Task: estimate the GFN1-xTB (tight binding) result for Al1 Cd2 Ir21 (Immm) (remark: doubtful: it includes the strain energy of another functional's geometry).
Answer: mixing enthalpy with respect to Fm3̄m Ir₇Cd and Fm3̄m Ir₇Al 14.28 meV/atom